reaction Ru(hfac)2(CO)2* + O* → Ru(hfac)2(CO)* + CO2* on Ru(0001) precovered with 5.0 O per nm², 1.59 nm² cell, hfac: hexafluoroacetylacetonate / harmonic transition-state theory on optB88-vdW//rev-vdW-DF2 (remark: the same calculation in rev-vdW-DF2 missed its lab check on clean surfaces' barriers; the barrier may be too high, as the path starts above the reactants' lowest state; a lower path, on which other bonds change too, may exist; may be too fast, as any rise to the separated fragments isn't counted) / log10(k<sub>f</sub>/s⁻¹) at 200 °C, per site at unit coverages -7.2 / log10(k<sub>f</sub>/s⁻¹) at 300 °C, per site at unit coverages -3.7 / log10(k<sub>f</sub>/s⁻¹) at 400 °C, per site at unit coverages -1.2
the reaction Al(CH3)Cl2* → Al(CH3)Cl* + Cl* on Al-terminated NiAl(100) / harmonic transition-state theory on optB88-vdW//rev-vdW-DF2 (remark: the same calculation in rev-vdW-DF2 missed its lab check on barriers) / log10 of the forward rate constant in s⁻¹ at 200 °C 10.6 / log10 of the forward rate constant in s⁻¹ at 300 °C 11.0 / log10 of the forward rate constant in s⁻¹ at 400 °C 11.3 / log10 of the site-normalized backward rate constant in s⁻¹ at unit coverages, 300 °C 11.1 / log10 of the fraction of gas-phase collisions with the surface that lead to reaction at 300 °C 0.0
the reaction Al(C2H5)3* → Al(C2H5)2* + C2H5* on Al-terminated RuAl(100) precovered with 2.5 (EtCp) per nm², 1.61 nm² cell / harmonic transition-state theory on rev-vdW-DF2 (remark: this method missed its lab check on clean surfaces' barriers; the barrier may be far too high, as the path may not begin at the reactant's lowest pose; the layer rearranges into a higher form than its reference, and a lower one may exist; the search may have missed a lower arrangement of the layer; no saddle, and the path may rise further; may be too fast, as any rise to the separated fragments isn't counted) / log10 of the forward rate constant in s⁻¹ at 200 °C 0.5 / log10 of the forward rate constant in s⁻¹ at 300 °C 2.3 / log10 of the forward rate constant in s⁻¹ at 400 °C 3.6
reaction Al(N(CH3)2)2(CH3)* → Al(N(CH3)2)2* + CH3* on Al-terminated D023-ZrAl3(110) / harmonic transition-state theory on optB88-vdW//rev-vdW-DF2 (remark: the same calculation in rev-vdW-DF2 missed its lab check on barriers; no saddle was found on the path) / log10 of the forward rate constant in s⁻¹ at 200 °C 7.9 / log10 of the forward rate constant in s⁻¹ at 300 °C 9.1 / log10 of the forward rate constant in s⁻¹ at 400 °C 9.9 / log10 of the site-normalized backward rate constant in s⁻¹ at unit coverages, 300 °C 10.0 / log10 of the fraction of gas-phase collisions with the surface that lead to reaction at 300 °C 0.0
reaction IrCp(CO)2* → Ir(CO)2* + (Cp)* on Ir(111) precovered with 5.0 O per nm², slab cell with a surface area of 1.61 nm² / harmonic transition-state theory on optB88-vdW//rev-vdW-DF2 (remark: the same calculation in rev-vdW-DF2 missed its lab check on clean surfaces' barriers; an adsorbate's ring lies on the surface, and has nearly left its metal; DFT didn't follow the whole path; may be too fast, as any rise to the separated fragments isn't counted) / log10 of the forward rate constant in s⁻¹ at 200 °C 8.4 / log10 of the forward rate constant in s⁻¹ at 300 °C 9.2 / log10 of the forward rate constant in s⁻¹ at 400 °C 9.8
the reaction Rh(CH2CHCH2)* + H* → Rh* + CH3CHCH2* on Rh(100) / harmonic transition-state theory on RPBE//rev-vdW-DF2 (remark: the saddle is only one stage's, and another may be higher; DFT didn't follow the whole path) / log10(k<sub>f</sub>/s⁻¹) at 200 °C, per site at unit coverages 6.8 / log10(k<sub>f</sub>/s⁻¹) at 300 °C, per site at unit coverages 8.0 / log10(k<sub>f</sub>/s⁻¹) at 400 °C, per site at unit coverages 8.8 / log10 of the site-normalized backward rate constant in s⁻¹ at unit coverages, 300 °C 10.3
CF<sub>3</sub>C(O)CHC(CF)O(ads) → CF<sub>2</sub>C(O)CHC(CF)O(ads) + F(ads) on Al/Cu-terminated θ-CuAl<sub>2</sub>(101) / harmonic transition-state theory on rev-vdW-DF2 (remark: this method missed its lab check on barriers) / log10 of the forward rate constant in s⁻¹ at 200 °C 6.7 / log10 of the forward rate constant in s⁻¹ at 300 °C 7.7 / log10 of the forward rate constant in s⁻¹ at 400 °C 8.5 / log10 of the site-normalized backward rate constant in s⁻¹ at unit coverages, 300 °C 1.1
the reaction CoCl2* + Al* → AlCl* + CoCl* on Al/Co-terminated CoAl(110) precovered with 14.3 Al per nm², 0.91 nm² cell / harmonic transition-state theory on RPBE//rev-vdW-DF2 (remark: an adsorbed state may be short-lived; it may split as it lands; the barrier may be too low, as DFT didn't follow the whole path; DFT didn't follow the whole path; may be too fast, as any rise to the separated fragments isn't counted) / log10(k<sub>f</sub>/s⁻¹) at 200 °C, per site at unit coverages 11.6 / log10(k<sub>f</sub>/s⁻¹) at 300 °C, per site at unit coverages 11.8 / log10(k<sub>f</sub>/s⁻¹) at 400 °C, per site at unit coverages 12.0